Formula; Symmetry; Case; Method; ΔV/V_0 at shear strain γ = 21% [%]; ΔV/V_0 at shear strain γ = 24.5% [%]; ΔV/V_0 at shear strain γ = 28% [%]; ΔV/V_0 at shear strain γ = 31.5% [%]; ΔV/V_0 at shear strain γ = 35% [%]; ΔV/V_0 at shear strain γ = 36.8% [%]
CdS; F-43m; in shear on (111) along [1-10], other stresses relaxed; r2SCAN; -2.3; -3.2; -4.3; -5.5; -6.7; -7.3